Relaxed structures from a DFT study of these cases:
- Mg on Ga's site with added H near the interface of Si3N4 on the polar faces of GaN
- Mg on Ga's site near the interface of Si3N4 on the polar faces of GaN

They can include metastable forms and reference structures, such as a clean host or a free molecule. Learned potentials proposed many of the starting structures, and made any amorphous part.

A periodic cell (Ga74H22MgN146Si50), relaxed in r2SCAN:
293
Lattice="11.4786 0 0 -0.4415 11.4701 0 -0.2932 -0.2245 23.9293" pbc="T T T"
H 7.236 10.317 0.017
N 10.158 1.223 0.443
N 0.03 6.619 0.543
N 9.179 4.393 0.681
N 1.683 0.423 0.835
N 6.989 1.959 0.792
N 3.835 2.705 0.84
N 0.761 3.554 0.834
N 6.126 4.972 0.761
N 2.164 8.851 0.822
N 10.535 9.627 0.778
N 4.299 11.085 0.784
N 3.057 5.766 0.853
N 8.299 7.347 0.921
N 5.256 8.072 0.882
N 7.414 10.403 1.006
Ga 8.733 2.489 1.25
Ga 10.13 7.832 1.341
Ga 9.23 10.964 1.315
Ga 6.524 0.269 1.449
Ga 0.401 1.668 1.357
Ga 5.688 3.163 1.406
Ga 10.946 4.86 1.409
Ga 7.841 5.549 1.447
Ga 4.749 6.255 1.408
Ga 1.787 7.022 1.351
Ga 0.837 10.174 1.382
Ga 3.367 0.893 1.456
Ga 2.581 4.079 1.461
Ga 6.989 8.612 1.539
Ga 3.912 9.332 1.489
N 0.353 1.729 3.332
N 8.792 2.494 3.267
N 10.964 4.812 3.325
N 1.7 7.084 3.333
N 10.102 7.834 3.305
N 9.218 10.929 3.293
N 6.528 0.191 3.398
N 3.469 0.94 3.405
N 5.65 3.252 3.365
N 2.567 3.996 3.403
N 7.868 5.532 3.364
N 4.813 6.311 3.378
N 6.99 8.611 3.442
N 3.904 9.358 3.407
N 0.81 10.114 3.356
Ga 1.677 0.439 3.99
Ga 10.089 1.228 3.991
Ga 7.008 1.988 3.959
Ga 3.897 2.726 4.024
Ga 0.803 3.494 3.992
Ga 9.207 4.258 3.973
Ga 6.096 5.021 4.014
Ga 3.025 5.8 3.978
Ga -0.04 6.578 3.976
Ga 8.328 7.322 3.976
Ga 2.117 8.855 4.018
Ga 10.527 9.641 3.974
Ga 7.452 10.421 4
Ga 5.223 8.079 4.052
Ga 4.34 11.15 4.055
N 7.003 1.982 5.929
N 0.813 3.493 5.949
N 9.213 4.271 5.925
N 3.024 5.799 5.943
N -0.043 6.541 5.914
N 8.304 7.324 5.911
N 10.519 9.617 5.941
N 7.449 10.409 5.947
N 1.683 0.444 5.959
N 10.091 1.216 5.95
N 3.9 2.737 5.974
N 6.108 5.025 5.956
N 5.222 8.093 5.987
N 2.126 8.867 5.964
N 4.34 11.153 5.998
Ga 10.083 7.8 6.445
Ga 6.559 0.202 6.601
Ga 3.444 0.96 6.615
Ga 0.377 1.716 6.623
Ga 8.76 2.487 6.577
Ga 5.67 3.238 6.589
Ga 2.577 4.018 6.597
Ga 10.984 4.766 6.579
Ga 7.875 5.542 6.554
Ga 4.784 6.298 6.597
Ga 1.715 7.081 6.584
Ga 6.999 8.628 6.567
Ga 3.888 9.367 6.616
Ga 0.805 10.139 6.644
Ga 9.208 10.902 6.63
N 10.1 7.717 8.407
H 10.522 8.638 8.423
N 8.739 2.54 8.53
N 5.671 3.255 8.54
N 11.001 4.768 8.535
N 7.885 5.591 8.495
N 4.796 6.299 8.545
N 1.727 7.095 8.531
N 7.003 8.65 8.516
N 6.536 0.207 8.563
N 3.47 0.991 8.57
N 0.388 1.721 8.602
N 2.58 4.027 8.557
N 3.901 9.358 8.556
N 0.861 10.16 8.586
N 9.16 10.976 8.552
Ga 9.204 4.323 9.127
Ga -0.006 6.544 9.142
Ga 8.31 7.376 9.123
Ga 5.241 8.094 9.143
Ga 10.047 1.274 9.18
Ga 6.985 1.989 9.187
Ga 3.908 2.769 9.216
Ga 0.842 3.501 9.243
Ga 6.135 5.03 9.155
Ga 3.025 5.808 9.199
Ga 2.131 8.879 9.234
Ga 7.452 10.429 9.199
Ga 4.321 11.146 9.176
Ga 1.754 0.455 9.267
Mg 10.623 10.139 9.622
N 8.373 7.409 11.033
N 10.063 1.245 11.137
N 9.204 4.355 11.052
N 6.154 5.003 11.106
N 3.009 5.816 11.146
N -0.061 6.663 11.056
N 5.257 8.059 11.081
N 4.282 11.104 11.116
N 6.996 1.973 11.157
N 3.905 2.775 11.172
N 0.831 3.541 11.238
N 2.142 8.853 11.202
N 7.444 10.412 11.18
N 1.728 0.438 11.269
N 10.565 9.809 11.596
Ga 6.48 0.165 11.72
Ga 8.778 2.575 11.698
Ga 10.965 4.885 11.656
Ga 7.885 5.644 11.714
Ga 4.804 6.263 11.707
Ga 7.009 8.606 11.714
Ga 0.354 1.72 11.848
Ga 5.678 3.235 11.777
Ga 1.68 7.069 11.824
Ga 10.109 7.943 11.778
Ga 3.937 9.29 11.755
Ga 3.5 0.981 11.859
Ga 2.606 4.065 11.926
Ga 9.112 11.034 11.994
Ga 0.951 10.126 12.109
H 3.797 1.14 13.448
H 0.211 1.526 13.387
N 6.104 -0.004 13.553
N 8.944 2.944 13.555
N 10.802 5.187 13.589
N 8.077 5.763 13.633
N 5.012 6.099 13.604
N 6.991 8.27 13.6
N 1.404 7.13 13.75
N 9.996 7.781 13.664
N 2.949 4.272 13.803
N 4.068 8.674 13.753
N 5.578 3.139 13.863
N 9.017 0.001 13.977
H -0.011 4.512 13.999
N 1.608 9.82 14.005
H 6.549 3.385 14.094
Si 9.153 4.565 14.081
H 4.269 9.611 14.136
Si 8.4 7.401 14.166
Si 5.5 7.604 14.2
Si -0.211 6.819 14.284
Si 4.556 4.646 14.358
H 0.448 2.645 14.462
Si 2.397 8.326 14.5
H 9.316 10.972 14.526
Si 5.574 1.326 14.571
Si 6.945 11.181 14.64
Si 8.82 1.723 14.733
N 0.552 3.386 15.161
N 7.236 1.379 15.293
Si 2.175 3.895 15.271
Si 0.9 10.588 15.282
N 1.513 0.797 15.519
N 9.207 4.321 15.749
N 10.67 10.63 15.693
N 3.369 2.724 15.849
N 4.647 0.441 15.909
N 10.09 1.829 15.924
N 5.693 7.638 15.913
N 8.465 7.842 15.872
N 6.583 10.164 15.936
N -0.383 6.772 16.032
N 4.709 4.821 16.09
Si 10.615 3.451 16.181
N 2.806 8.025 16.187
Si -0.11 0.794 16.294
Si 3.017 1.165 16.287
H 9.04 5.107 16.364
N 1.953 5.241 16.405
Si 7.037 8.577 16.451
Si 9.806 7.569 16.909
Si 4.378 7.913 16.913
N 1.288 10.018 16.921
Si 5.264 10.852 16.928
Si 4.539 3.328 16.984
H 6.417 2.042 17.066
Si 3.449 5.381 17.208
Si 0.503 5.736 17.167
Si -0.367 10.186 17.316
N 4.248 9.562 17.543
N 11.073 4.194 17.623
Si 2.511 9.151 17.618
N 5.693 2.344 17.724
H 6.811 6.031 17.842
N 2.59 1.34 17.934
N -0.149 0.305 18.016
N 10.301 8.9 17.952
N 9.398 6.419 18.099
N 4.069 6.681 18.111
N 6.853 0.106 18.18
N 3.496 3.987 18.201
N 7.084 8.754 18.162
H 2.043 0.599 18.346
N 0.607 6.731 18.602
H 8.74 2.124 18.659
Si 7.926 5.976 18.801
Si 2.67 2.718 18.94
Si 7.37 10.346 18.889
N 9.638 2.19 19.132
Si 10.059 3.87 19.06
Si 5.912 1.259 19.156
N 8.353 4.41 19.34
Si 10.358 0.67 19.43
Si 10.567 6.495 19.383
N 2.11 8.832 19.35
N 8.977 10.656 19.514
Si 6.501 8.11 19.727
Si 10.108 9.28 19.656
Si 4.278 6.26 19.834
N 4.975 -0.081 19.957
N 1.295 3.012 19.968
Si 1.607 7.251 19.955
N 3.81 2.285 20.125
N 10.926 4.96 20.085
N 5.428 4.885 20.172
N 2.567 5.843 20.281
N 7.497 6.845 20.254
N 9.9 7.754 20.328
N 4.894 7.907 20.283
N 6.637 9.739 20.325
N 6.398 2.457 20.374
Si 7.113 4.021 20.44
N 2.141 0.303 20.512
Si 1.124 4.637 20.618
N -0.029 9.873 20.609
Si 1.717 10.048 20.593
Si 3.774 0.726 20.8
Si 4.894 3.352 20.759
Si 4.779 9.722 20.811
N 10.988 0.92 21.142
Si 1.128 1.582 21.057
H -0.388 10.689 21.122
Si 8.692 7.357 21.477
H 0.166 8.218 21.531
N 0.705 7.353 21.572
N 3.136 9.862 21.686
Si 7.259 10.081 21.923
N 8.361 0.272 22.149
N 7.361 4.288 22.176
N 0.773 4.815 22.326
N 8.204 8.732 22.326
N 4.513 3.625 22.416
N 9.544 6.011 22.367
N 5.528 10.135 22.412
H 7.56 0.812 22.5
N 4.077 0.927 22.476
Si 9.801 1.246 22.503
N 1.674 2.287 22.539
N 10.119 3.02 22.519
H 5.493 6.11 22.562
Si -0.165 6.223 22.653
Si 8.967 4.381 22.836
Si 5.782 4.712 22.941
Si 3.425 2.393 23.048
Si 0.379 3.337 23.043
Si 4.049 10.816 22.964
H 1.931 8.631 23.729
H 10.17 9.388 23.686
H 7.954 7.277 23.839
H 4.993 7.901 23.791

A periodic cell (Ga74H22MgN146Si50), relaxed in r2SCAN:
293
Lattice="11.4786 0 0 -0.4415 11.4701 0 -0.2932 -0.2245 23.9293" pbc="T T T"
H 7.25 10.309 0.017
N 10.161 1.231 0.44
N 0.033 6.63 0.542
N 9.184 4.404 0.681
N 1.687 0.431 0.832
N 6.993 1.967 0.787
N 3.839 2.714 0.836
N 0.763 3.566 0.833
N 6.132 4.981 0.761
N 2.167 8.858 0.825
N 10.54 9.636 0.779
N 4.303 11.092 0.778
N 3.059 5.777 0.852
N 8.306 7.356 0.922
N 5.264 8.079 0.884
N 7.42 10.407 1.007
Ga 8.737 2.499 1.249
Ga 10.136 7.843 1.349
Ga 9.235 10.972 1.318
Ga 6.53 0.276 1.444
Ga 0.405 1.678 1.355
Ga 5.693 3.171 1.405
Ga 10.951 4.874 1.416
Ga 4.752 6.263 1.409
Ga 1.787 7.03 1.359
Ga 0.841 10.183 1.385
Ga 3.371 0.901 1.452
Ga 2.585 4.088 1.461
Ga 7.846 5.561 1.455
Ga 6.998 8.616 1.549
Ga 3.917 9.339 1.487
N 0.357 1.741 3.328
N 8.796 2.505 3.262
N 10.968 4.831 3.332
N 1.696 7.09 3.341
N 10.107 7.849 3.308
N 9.222 10.937 3.295
N 6.532 0.199 3.394
N 3.474 0.949 3.399
N 5.655 3.26 3.363
N 2.571 4.004 3.401
N 7.875 5.549 3.372
N 4.815 6.318 3.377
N 3.911 9.365 3.404
N 0.814 10.123 3.358
N 7.001 8.614 3.451
Ga 1.681 0.451 3.985
Ga 10.092 1.239 3.986
Ga 7.013 1.997 3.957
Ga 3.901 2.735 4.022
Ga 0.804 3.508 3.992
Ga 9.211 4.268 3.976
Ga 6.101 5.031 4.013
Ga 3.025 5.808 3.978
Ga -0.048 6.601 4.006
Ga 8.349 7.336 4.006
Ga 2.123 8.862 4.015
Ga 10.532 9.648 3.987
Ga 7.455 10.428 3.999
Ga 5.23 8.085 4.051
Ga 4.343 11.158 4.051
N 10.093 1.231 5.944
N 7.008 1.988 5.926
N 0.813 3.507 5.947
N 9.216 4.277 5.926
N 3.024 5.806 5.942
N -0.056 6.573 5.946
N 8.334 7.341 5.94
N 10.529 9.646 5.95
N 7.447 10.416 5.945
N 1.69 0.461 5.951
N 3.903 2.745 5.971
N 6.112 5.032 5.953
N 5.228 8.096 5.985
N 2.136 8.873 5.959
N 4.341 11.161 5.994
Ga 6.558 0.209 6.595
Ga 3.445 0.969 6.617
Ga 0.38 1.728 6.617
Ga 8.764 2.496 6.581
Ga 5.673 3.245 6.584
Ga 2.578 4.025 6.592
Ga 10.983 4.785 6.581
Ga 7.881 5.553 6.553
Ga 4.785 6.302 6.593
Ga 1.715 7.088 6.586
Ga 10.099 7.855 6.59
Ga 7.006 8.628 6.568
Ga 3.896 9.371 6.609
Ga 0.825 10.155 6.629
Ga 9.203 10.923 6.614
N 8.753 2.517 8.534
N 5.666 3.241 8.537
N 11.002 4.766 8.536
N 7.863 5.554 8.491
N 4.789 6.292 8.543
N 1.723 7.092 8.532
N 10.088 7.8 8.511
N 7.003 8.633 8.516
N 9.155 10.966 8.549
N 6.53 0.204 8.558
N 3.455 0.986 8.573
N 0.391 1.723 8.594
N 2.58 4.025 8.554
N 3.912 9.355 8.55
N 0.894 10.168 8.577
Ga 9.205 4.31 9.113
Ga 6.123 5.017 9.145
Ga -0.053 6.583 9.105
Ga 8.333 7.34 9.088
Ga 5.247 8.085 9.13
Mg 10.534 9.651 9.144
Ga 10.074 1.232 9.175
Ga 6.993 1.984 9.175
Ga 3.902 2.761 9.205
Ga 0.84 3.503 9.228
Ga 3.014 5.807 9.191
Ga 2.144 8.872 9.209
Ga 7.441 10.416 9.173
Ga 4.312 11.147 9.163
Ga 1.719 0.438 9.263
N 9.203 4.359 11.045
N -0.042 6.634 11.042
N 8.34 7.383 11.02
N 10.068 1.266 11.128
N 6.142 4.994 11.101
N 3.008 5.815 11.143
N 5.259 8.052 11.073
N 4.277 11.102 11.108
N 6.996 1.97 11.151
N 3.904 2.777 11.166
N 0.838 3.529 11.234
N 2.151 8.848 11.186
N 7.436 10.408 11.162
N 1.737 0.45 11.267
Ga 10.973 4.859 11.642
Ga 6.471 0.166 11.709
Ga 8.772 2.587 11.684
Ga 7.864 5.622 11.708
Ga 4.801 6.26 11.7
Ga 10.074 7.796 11.717
Ga 7.005 8.6 11.702
Ga 3.949 9.285 11.741
Ga 3.511 0.993 11.848
Ga 0.357 1.72 11.849
Ga 5.675 3.23 11.77
Ga 1.685 7.066 11.816
Ga 2.608 4.065 11.92
N 10.554 9.789 11.871
Ga 9.061 11.102 11.935
Ga 1.046 10.165 12.078
H 10.457 9.514 12.87
H 3.812 1.148 13.444
H 0.204 1.518 13.386
N 6.1 -0.002 13.544
N 8.942 2.951 13.545
N 10.805 5.187 13.58
N 8.078 5.764 13.627
N 5.014 6.103 13.598
N 9.994 7.77 13.633
N 6.991 8.274 13.591
N 1.404 7.141 13.742
N 4.072 8.677 13.744
N 2.949 4.277 13.798
N 5.576 3.143 13.857
N 9.008 0.017 13.953
H -0.011 4.512 13.995
N 1.621 9.83 13.993
H 6.547 3.386 14.088
Si 9.154 4.568 14.075
H 4.275 9.616 14.122
Si 8.392 7.399 14.158
Si 5.501 7.607 14.194
Si -0.204 6.811 14.276
Si 4.557 4.65 14.352
H 0.451 2.648 14.456
Si 2.405 8.331 14.493
H 9.311 10.994 14.498
Si 5.564 1.33 14.56
Si 6.941 11.191 14.631
Si 8.813 1.733 14.724
N 0.554 3.39 15.154
N 7.23 1.387 15.282
Si 2.177 3.9 15.267
Si 0.915 10.599 15.274
N 1.518 0.806 15.511
N 9.208 4.323 15.742
N 10.68 10.632 15.671
N 3.372 2.732 15.844
N 4.646 0.445 15.904
N 10.089 1.832 15.911
N 5.699 7.644 15.906
N 8.472 7.854 15.857
N 6.587 10.172 15.928
N -0.383 6.777 16.02
N 4.71 4.828 16.085
Si 10.616 3.454 16.175
N 2.811 8.031 16.178
Si -0.109 0.798 16.279
Si 3.019 1.173 16.285
H 9.038 5.107 16.359
N 1.954 5.248 16.398
Si 7.04 8.586 16.443
Si 9.807 7.575 16.901
Si 4.383 7.919 16.907
N 1.293 10.022 16.909
Si 5.267 10.859 16.923
Si 4.541 3.336 16.98
H 6.417 2.048 17.057
Si 3.45 5.388 17.202
Si 0.504 5.741 17.161
Si -0.364 10.189 17.3
N 4.251 9.568 17.535
N 11.074 4.201 17.615
Si 2.516 9.157 17.612
N 5.695 2.351 17.717
H 6.814 6.037 17.836
N 2.588 1.349 17.929
N 10.302 8.907 17.94
N -0.151 0.308 17.998
N 9.399 6.425 18.09
N 4.07 6.689 18.104
N 6.855 0.114 18.173
N 3.498 3.995 18.195
N 7.088 8.761 18.154
H 2.042 0.609 18.343
N 0.608 6.739 18.592
H 8.74 2.13 18.656
Si 7.927 5.982 18.796
Si 2.672 2.727 18.938
Si 7.372 10.354 18.883
N 9.643 2.196 19.12
Si 10.062 3.877 19.055
Si 5.914 1.268 19.152
N 8.356 4.416 19.335
N 2.111 8.839 19.341
Si 10.362 0.676 19.421
Si 10.568 6.502 19.376
N 8.98 10.663 19.504
Si 10.111 9.287 19.646
Si 6.504 8.118 19.722
Si 4.281 6.267 19.829
N 4.977 -0.073 19.949
Si 1.608 7.259 19.949
N 1.298 3.021 19.964
N 3.814 2.294 20.119
N 10.929 4.968 20.077
N 5.431 4.893 20.165
N 7.5 6.853 20.247
N 2.568 5.851 20.274
N 9.901 7.762 20.319
N 4.897 7.916 20.275
N 6.641 9.748 20.318
N 6.402 2.465 20.368
Si 7.117 4.029 20.438
N 2.143 0.313 20.507
Si 1.125 4.645 20.616
N -0.026 9.882 20.596
Si 1.72 10.057 20.586
Si 3.777 0.734 20.796
Si 4.897 3.36 20.756
Si 4.782 9.731 20.806
N 10.99 0.929 21.134
Si 1.131 1.591 21.055
H -0.387 10.696 21.111
Si 8.696 7.365 21.472
H 0.166 8.226 21.523
N 0.706 7.362 21.564
N 3.139 9.872 21.678
Si 7.261 10.09 21.918
N 8.364 0.281 22.144
N 7.365 4.296 22.173
N 0.774 4.825 22.322
N 8.207 8.742 22.318
N 4.518 3.633 22.412
N 9.548 6.021 22.361
N 5.53 10.143 22.404
H 7.564 0.82 22.5
N 4.079 0.936 22.471
Si 9.803 1.254 22.502
N 1.676 2.296 22.535
N 10.122 3.029 22.516
H 5.499 6.116 22.559
Si -0.162 6.233 22.653
Si 8.97 4.391 22.837
Si 5.788 4.719 22.943
Si 3.429 2.402 23.046
Si 0.381 3.347 23.043
Si 4.052 10.825 22.961
H 1.932 8.635 23.733
H 10.175 9.397 23.687
H 7.961 7.284 23.84
H 5.007 7.909 23.794

A periodic cell (Ga74H22MgN146Si50), relaxed in r2SCAN:
293
Lattice="11.4786 0 0 -0.4415 11.4701 0 -0.2932 -0.2245 23.9293" pbc="T T T"
H 7.25 10.308 0.018
N 10.162 1.231 0.44
N 0.034 6.63 0.542
N 9.184 4.405 0.683
N 1.688 0.433 0.829
N 6.994 1.967 0.786
N 3.84 2.715 0.837
N 0.763 3.567 0.835
N 6.133 4.981 0.762
N 2.169 8.859 0.827
N 10.541 9.637 0.778
N 4.303 11.093 0.78
N 3.06 5.778 0.852
N 8.307 7.357 0.923
N 5.266 8.08 0.887
N 7.42 10.407 1.007
Ga 8.736 2.5 1.254
Ga 9.236 10.972 1.321
Ga 6.532 0.277 1.448
Ga 0.407 1.678 1.359
Ga 5.694 3.171 1.41
Ga 10.951 4.875 1.421
Ga 4.752 6.264 1.414
Ga 1.789 7.031 1.364
Ga 10.137 7.844 1.352
Ga 0.843 10.185 1.387
Ga 3.371 0.902 1.456
Ga 2.586 4.09 1.465
Ga 7.847 5.563 1.46
Ga 3.919 9.339 1.491
Ga 6.999 8.616 1.554
N 0.359 1.745 3.329
N 8.797 2.509 3.264
N 10.97 4.835 3.336
N 1.697 7.092 3.343
N 10.11 7.851 3.308
N 9.224 10.941 3.293
N 6.534 0.202 3.396
N 3.476 0.952 3.401
N 5.657 3.264 3.366
N 2.573 4.007 3.404
N 7.877 5.552 3.376
N 4.817 6.32 3.38
N 3.914 9.368 3.407
N 0.818 10.127 3.356
N 7.004 8.616 3.454
Ga 1.683 0.454 3.989
Ga 10.095 1.241 3.989
Ga 7.015 1.999 3.961
Ga 3.903 2.738 4.027
Ga 0.806 3.511 3.997
Ga 9.213 4.272 3.982
Ga 6.105 5.034 4.019
Ga 3.027 5.812 3.984
Ga -0.047 6.606 4.013
Ga 8.354 7.34 4.014
Ga 2.125 8.866 4.019
Ga 10.535 9.651 3.988
Ga 7.458 10.431 4.003
Ga 5.233 8.088 4.056
Ga 4.346 11.161 4.055
N 10.097 1.236 5.943
N 7.011 1.993 5.929
N 9.219 4.283 5.932
N 3.027 5.81 5.947
N 8.342 7.349 5.946
N 10.533 9.654 5.94
N 7.45 10.419 5.946
N 1.692 0.468 5.95
N 3.907 2.75 5.975
N 0.815 3.515 5.951
N 6.118 5.038 5.959
N -0.056 6.583 5.952
N 5.232 8.1 5.988
N 2.138 8.877 5.96
N 4.343 11.165 5.996
Ga 6.562 0.212 6.596
Ga 3.446 0.972 6.62
Ga 0.382 1.733 6.619
Ga 8.769 2.499 6.584
Ga 5.678 3.249 6.589
Ga 2.581 4.029 6.596
Ga 10.987 4.795 6.588
Ga 7.888 5.563 6.561
Ga 4.789 6.307 6.597
Ga 1.716 7.094 6.59
Ga 10.107 7.876 6.61
Ga 7.011 8.632 6.572
Ga 3.897 9.375 6.611
Ga 0.822 10.16 6.637
Ga 9.212 10.924 6.62
N 8.757 2.524 8.537
N 5.672 3.248 8.543
N 11.006 4.78 8.545
N 7.872 5.568 8.502
N 4.793 6.297 8.547
N 1.726 7.095 8.537
N 10.101 7.836 8.526
N 7.006 8.634 8.52
N 9.161 10.974 8.538
N 6.533 0.208 8.559
N 3.459 0.993 8.576
N 0.395 1.731 8.595
N 2.585 4.029 8.558
N 3.917 9.359 8.553
N 0.902 10.178 8.566
Ga 9.21 4.314 9.113
Ga 6.131 5.024 9.147
Ga -0.055 6.604 9.112
Ga 8.351 7.359 9.097
Ga 5.25 8.091 9.132
Ga 10.079 1.231 9.174
Ga 6.998 1.986 9.177
Ga 3.906 2.764 9.208
Ga 0.842 3.509 9.228
Ga 3.018 5.811 9.19
Ga 2.141 8.882 9.204
Ga 7.454 10.421 9.165
Ga 4.317 11.152 9.161
Ga 1.721 0.44 9.264
Mg 10.552 9.698 9.284
N 8.358 7.392 11.041
N 10.072 1.261 11.13
N 9.207 4.353 11.051
N 6.151 4.999 11.107
N 3.014 5.813 11.145
N -0.05 6.646 11.062
N 5.256 8.056 11.079
N 4.284 11.106 11.108
N 6.999 1.969 11.156
N 3.907 2.775 11.174
N 0.838 3.537 11.238
N 2.15 8.847 11.184
N 7.44 10.405 11.153
N 1.739 0.449 11.281
N 10.564 9.77 11.482
Ga 10.972 4.871 11.623
Ga 6.488 0.159 11.705
Ga 8.78 2.571 11.684
Ga 7.882 5.632 11.685
Ga 4.805 6.263 11.699
Ga 10.109 7.924 11.651
Ga 7.005 8.606 11.689
Ga 3.937 9.294 11.732
Ga 3.512 0.983 11.838
Ga 0.356 1.721 11.846
Ga 5.681 3.232 11.77
Ga 1.691 7.068 11.799
Ga 2.609 4.063 11.916
Ga 9.138 11.02 11.861
Ga 0.935 10.128 12.014
H 0.201 1.538 13.387
N 6.092 -0.035 13.536
H 3.893 1.17 13.46
N 8.943 2.96 13.546
N 10.801 5.211 13.58
N 8.129 5.794 13.615
N 5.018 6.105 13.602
N 6.979 8.282 13.594
N 1.425 7.125 13.747
N 10.018 7.826 13.667
N 4.065 8.685 13.748
N 5.572 3.149 13.85
N 2.946 4.279 13.798
N 9.001 0.016 13.946
H -0.011 4.527 13.992
H 10.227 8.78 13.976
N 1.576 9.803 13.981
H 6.541 3.374 14.098
Si 9.161 4.566 14.079
H 4.277 9.628 14.113
Si 8.333 7.393 14.179
Si 5.483 7.615 14.196
Si 4.556 4.648 14.347
Si -0.138 6.757 14.306
H 0.438 2.655 14.438
Si 5.52 1.308 14.521
Si 2.406 8.341 14.493
H 9.305 11.007 14.491
Si 6.936 11.193 14.623
Si 8.8 1.724 14.709
N 0.542 3.4 15.137
N 7.209 1.388 15.255
Si 2.173 3.893 15.261
Si 0.914 10.593 15.268
N 1.503 0.801 15.509
N 9.209 4.329 15.745
N 10.676 10.606 15.669
N 3.36 2.723 15.842
N 4.628 0.43 15.899
N 10.079 1.825 15.903
N 5.7 7.644 15.908
N 8.478 7.873 15.855
N 6.583 10.176 15.927
N -0.381 6.773 16.028
N 4.706 4.82 16.081
Si 10.612 3.444 16.172
N 2.809 8.03 16.179
Si -0.126 0.784 16.271
Si 3.007 1.164 16.285
H 9.05 5.109 16.369
N 1.949 5.242 16.397
Si 7.032 8.598 16.448
Si 9.807 7.572 16.915
Si 4.381 7.915 16.91
N 1.298 10.026 16.911
Si 5.26 10.86 16.919
H 6.403 2.034 17.044
Si 4.534 3.326 16.973
Si 3.45 5.382 17.2
Si 0.506 5.725 17.176
Si -0.357 10.184 17.306
N 4.253 9.563 17.54
N 11.071 4.19 17.614
Si 2.518 9.156 17.616
N 5.686 2.34 17.71
H 6.813 6.033 17.834
N 2.579 1.345 17.929
N 10.307 8.902 17.944
N -0.16 0.301 17.992
N 9.395 6.418 18.09
N 4.068 6.682 18.103
N 6.852 0.112 18.172
N 3.493 3.988 18.191
N 7.091 8.758 18.156
H 2.043 0.601 18.351
N 0.605 6.732 18.596
H 8.737 2.123 18.652
Si 7.922 5.976 18.799
Si 2.669 2.722 18.937
Si 7.369 10.354 18.884
Si 5.909 1.265 19.149
N 9.639 2.189 19.118
Si 10.058 3.869 19.058
N 8.353 4.411 19.335
N 2.106 8.835 19.342
Si 10.359 0.672 19.422
Si 10.565 6.496 19.382
N 8.978 10.658 19.504
Si 6.502 8.116 19.725
Si 10.108 9.284 19.652
Si 4.28 6.263 19.829
N 4.973 -0.076 19.948
N 1.295 3.018 19.964
Si 1.606 7.255 19.953
N 3.813 2.289 20.116
N 10.926 4.96 20.076
N 5.429 4.889 20.162
N 7.498 6.849 20.247
N 2.567 5.847 20.274
N 9.897 7.758 20.318
N 4.894 7.912 20.274
N 6.637 9.746 20.319
N 6.399 2.462 20.365
Si 7.116 4.023 20.441
N 2.14 0.31 20.507
Si 1.124 4.64 20.619
N -0.029 9.88 20.598
Si 1.718 10.055 20.59
Si 3.774 0.731 20.797
Si 4.895 3.357 20.756
Si 4.778 9.73 20.807
N 10.987 0.926 21.133
Si 1.128 1.589 21.057
H -0.389 10.696 21.112
Si 8.693 7.361 21.476
H 0.165 8.223 21.524
N 0.704 7.358 21.563
N 3.136 9.869 21.679
Si 7.258 10.089 21.92
N 8.362 0.279 22.144
N 7.364 4.293 22.173
N 0.772 4.823 22.323
N 8.204 8.74 22.315
N 4.516 3.631 22.411
N 9.547 6.018 22.361
N 5.528 10.142 22.403
H 7.564 0.816 22.508
N 4.077 0.934 22.47
Si 9.802 1.252 22.507
N 1.675 2.296 22.535
N 10.121 3.027 22.516
H 5.497 6.112 22.557
Si -0.162 6.231 22.658
Si 8.969 4.388 22.84
Si 5.786 4.717 22.946
Si 3.429 2.4 23.049
Si 0.38 3.346 23.046
Si 4.051 10.824 22.964
H 1.935 8.634 23.734
H 10.179 9.398 23.687
H 7.96 7.283 23.842
H 5.008 7.908 23.797
